First-principles data

At the r2SCAN level, monoclinic La2TeO6 (P21/c) shows a me* of 1.00 m_0.

According to r²SCAN+rVV10, monoclinic InTl2P2S7 (C2/m) has a me* of 0.96 m_0.